Sc2Ni (Fd-3m): calculated and measured properties

### Lattice constant a
| source | value | notes |
|---|---|---|
| r²SCAN | 12.06 Å | calculated |
| measured | 12.12 Å | Ti2Ni type |

### Band gap
| source | value | notes |
|---|---|---|
| r²SCAN | 0.00 eV | calculated |
| r²SCAN+rVV10 | 0.00 eV | calculated |
| measured | 0 eV | fcc, a metal, no gap |

### Debye temperature
| source | value | notes |
|---|---|---|
| r²SCAN | 334 K | calculated |
| measured | 352 K | fcc, calorimetric, extrapolated to 0 K |